r2SCAN+rVV10 run on single W adatom on a pseudomorphic W bilayer on the Ta(110) surface (remark: the added element's arrangement is assumed) finished: d_TS(ad–W), shortest, lowest-barrier hop = 2.39 Å, height above the topmost atom of the clean surface at the saddle point of the lowest-barrier hop = 1.84 Å, net atomic charge from Bader analysis at the saddle of the easiest hop = -0.19 e, adatom local spin magnetic moment, magnitude, by Hirshfeld analysis at the saddle of the minimum-barrier hop = 0.00 μ_B